Calculated properties

formula; space group; case; theory; remark; result
Ca2Ga2O5; Ima2; Cd substituting for Ga (4-fold site), 25% Cd; HSE; doubtful; net μ_spin per cell 1 Bohr magnetons
monoclinic Hg3SSe2 (010) surface; Cc; 6.4 Å thin film; HSE; -; calculated smallest direct gap 1.417 eV
monoclinic FeHg3Se9Zn5; Cm; short dopant–dopant distance; HSE12s; doubtful; calculated max. energy gap near EF 0.898 eV
MgZn3W4O16; C2; -; GGA-PBEsol; -; average electron effective mass 1.56 m0
orthorhombic GeMn2Rh3; Cmmm; -; PET-OMat-S (machine-learned potential); -; lowest zone-center optical phonon frequency (negative if imaginary) 88.39 1/cm
monoclinic Na2O3Pt; C2/m; -; HSE; -; calculated VBM–CBM gap 3.17 eV
V15Ru; Pm-3m; neutral V vacancy (site 1 of 4), 32-atom cell; GGA-PBEsol; -; DOS within ~0.4 eV of EF 1.366 states/eV per atom
tetragonal Hf2NiZr; P4/mmm; -; HSE12; -; "DOS within ~0.2 eV of EF 0.682 states/eV per atom; mean Fermi velocity ⟨vF⟩ 3.715 10⁵ m/s"
rhombohedral chromium aluminium carbide (11-20) surface; R-3m; 4.2 Å thin film; r²SCAN; -; "DOS within ~0.2 eV of EF 0.553 states/eV per atom; spin polarization near EF 34.48 %; maximum local spin moment 2.657 Bohr magnetons"
AgCrTe2; R-3m; (11-20) surface, 5.9 Å film; DFT-LDA; doubtful: it includes the strain energy of another functional's geometry; γ_surf 0.55 J/m2
tetragonal C5Hf2NbTa2 (110) surface; I4/mmm; 9.0 Å thin film; r²SCAN; -; DOS within ~0.2 eV of EF 0.196 states/eV per atom
HfZrRuRh; F-43m; (110) surface, 9.1 Å film; HISS+SOC; doubtful: it includes the strain energy of another functional's geometry; γ_surf 1.82 J/m2
LaRu4Cu3O12; Im-3; S substituting for O, 1 in 24; GGA-PBEsol; -; substitution energy 2.21 eV
cubic Au7Zn; Fm-3m; -; WC; -; DOS within ~0.4 eV of EF 0.306 states/eV per atom
tetragonal AgIn2Sc3 (110) surface; P4/mmm; 9.5 Å thin film; r²SCAN; doubtful; DOS within ~0.2 eV of EF 0.878 states/eV per atom
rhombohedral MgPb3S2Se2 (10-10) surface; R-3m; 4.7 Å thin film; GGA-PBEsol; -; calculated VBM–CBM gap 1.55 eV
tetragonal Ag3AuSc2; P4mm; Zr_Sc (next to 9 Ag and 1 Au), 1 in every 8 substituted; r2SCAN+SOC; doubtful: it includes the strain energy of another functional's geometry; substitution energy 0.72 eV
tetragonal AuCa2Sr; P4/mmm; V_Sr⁰, vs. pure elements, 32 atoms/cell; GGA-PBEsol; -; formation enthalpy 0.47 eV
hexagonal Al3AsSb2 (10-10) surface; P63mc; 3.7 Å thin film; HSEsol; -; calculated VBM–CBM gap 2.20 eV
HgSe2Te; -; sheet; GGA-PBEsol; -; conduction band minimum below the vacuum level 3.83 eV
IrNi2; I4/mmm; -; OFR2; -; DOS within ~0.4 eV of EF 1.646 states/eV per atom
hexagonal AlC3Mo2Nb2; P63/mmc; -; GGA-PBEsol; -; ΔHf -0.45 eV atom⁻¹
trigonal Ge4Ir; P3121; Au_Ir, 1 in every 6 substituted; PET-OMat-S (machine-learned potential); -; substitution energy 1.74 eV
La9Al3O2; P-3m1; -; GGA-PBEsol; -; DOS within ~0.4 eV of EF 0.975 states/eV per atom
rhombohedral Ca2IKO6; R3; V_Ca⁰ (site 1 of 2), 40-atom simulation cell; HSE; -; "calculated max. energy gap near EF 3.071 eV; calculated occupied-unoccupied gap 0.270 eV; net μ_spin per cell 2 Bohr magnetons; maximum local spin moment 0.429 Bohr magnetons"
AgCrO3F; C2/m; sheet, 1 layer; rVV10; -; conduction band minimum below the vacuum level 5.50 eV
In2Si2P3Br3; -; sheet; r²SCAN; -; "a 6.827 angstrom; out-of-plane distance between the outermost atoms 3.999 angstrom"
rhombohedral AsInTeZn (11-20) surface; R3m; 4.3 Å thin film; r2SCAN+rVV10; -; conduction band minimum below the vacuum level 3.46 eV
monoclinic HgMgO2; C2/c; -; r²SCAN; -; ΔHf -1.64 eV atom⁻¹
MoSe6VW; -; sheet; r²SCAN; -; "calculated max. energy gap near EF 0.333 eV; calculated occupied-unoccupied gap 0.333 eV"
cubic MgMnPtRh (110) surface; F-43m; 6.5 Å thin film; r²SCAN; doubtful: it includes the strain energy of another functional's geometry; γ_surf 1.77 J/m2
monoclinic CaMgPSbSr; Cc; Sr_Mg⁰, 30-atom simulation cell; GGA-PBEsol; -; "calculated max. energy gap near EF 0.849 eV; calculated occupied-unoccupied gap 0.849 eV"